Crystal & Space group & Method & Electron effective mass [m₀] \\
\hline
Ag3Sm2RbSe5 & Cmcm & r2SCAN+rVV10 & 0.24 \\